compound	symmetry	system	experiment	functional	remark	result
ordered In0.5Ga0.5P	P3m1	P = 6 GPa	In0.5Ga0.5P (alloy, F-43m) at ambient pressure: band gap 1.85 eV (direct)	GW (G0W0 from PBE)	-	computed E_g^dir 1.607 eV
ZnPbPAs	P3m1	-	-	DFT (PBEsol)	-	lattice parameter a 4.089 Å; lattice constant c 6.828 Å; ρ 6.357 g cm⁻³; mean nearest-neighbour (NN) spacing 2.484 Å
Ge2SnSe2Te	Imm2	-	-	DFT (PBEsol)	-	ρ 6.119 g cm⁻³; mean nearest-neighbour (NN) spacing 2.770 Å; lattice parameter a 4.083 Å; cell length b 5.823 Å; lattice constant c 12.54 Å; Ge-site bond length averaged over the 6 nearest neighbours 2.892 Å
CdPbSe2	R-3m	-	-	DFT-LDA	without LO-TO splitting	top zone-centre optical mode 160 1/cm
SnGeSiN4	Pm	(100) biaxial strain, ε = +4.5%	-	DFT (PBE)	-	lattice parameter a 8.044 Å; cell length b 3.288 Å; lattice constant c 8.639 Å; ρ 4.688 g cm⁻³; mean nearest-neighbour (NN) spacing 1.853 Å; min. Sn–1NN distance 2.024 Å
Mg5Co9P7	P-6	-	-	SCAN	doubtful: it includes the strain energy of another functional's geometry	heat of formation -0.54 eV/atom
LiAg2P	Fm-3m	-	-	DFT-LDA	doubtful: it includes the strain energy of another functional's geometry	heat of formation -0.18 eV/atom
BaMoSb2	I4/mmm	-	-	DFT (PBE)	doubtful: it includes the strain energy of another functional's geometry	heat of formation -0.34 eV/atom